A neutral N vacancy defect in Mg2Fe2Ge2N (C2/m) (N-rich) was studied in r2SCAN meta-GGA, where its energy of formation equals 2.42 eV. A neutral Ag vacancy defect in Ag3BiSe3 (R3c) (Ag-rich) was studied in r2SCAN+rVV10, where its energy of formation equals 0.02 eV. A neutral C vacancy defect in Zr2V2C3 (C2/m) (C-rich) was studied in r2SCAN meta-GGA, where its energy of formation equals 2.32 eV. Within r2SCAN+U, a neutral O vacancy defect in ZnCo3Fe8O16 (P-4m2) (O-rich) is found to have an energy of formation of 4.36 eV.